N solute occupying an interstice in the Σ9 (114)/[1-10] symmetric tilt GB of bcc Mo, one N atom per 0.21 nm² of GB area, tension normal to the GB at 0 K, lateral lattice parameters fixed, 36-site bicrystal, minimum width 4.5 Å, GB spacing 14 Å, strain relative to the length of the clean bicrystal
functional: r2SCAN
distance between the Mo-N neighbours that the load stretches most (at 0% strain): 2.23 Å
max. cavity radius r_max (to nearest nucleus, ε = 0%): 1.9 Å